Computed values

crystal & symmetry & system & theory & density of states within about 0.2 eV of the Fermi energy [states/eV per atom] & Fermi velocity averaged over the Fermi surface [10⁵ m/s] \\
\hline
AgRu & P4/mmm, no. 123 & in the unit cell of AgCu & PBEsol & 1.425 & 3.465 \\